Q: What does r2SCAN give for the point defect Au<sub>i</sub> in cubic GaAs (q = +1) (remark: such values missed their lab check; one k-point can split like atoms by about 0.3 eV)?
A: The mean initial-state As 3d binding energy shift of 3 atoms at 2.5 Å from the defect centre, relative to the pristine crystal is 0.41 eV, the initial-state ΔBE(As 3d) vs. defect-free crystal (single atom at r = 3.6 Å from defect center) is 0.26 eV, the mean initial-state As 3d binding energy shift of 3 atoms at 3.7 Å from the defect centre, relative to the pristine crystal is 0.26 eV and the initial-state ΔBE(As 3d) vs. defect-free crystal (single atom at r = 4.7 Å from defect center) is 0.31 eV.